Ca4SeSF4 (C2/m); SCAN+rVV10; formation energy per atom -3.49 eV per atom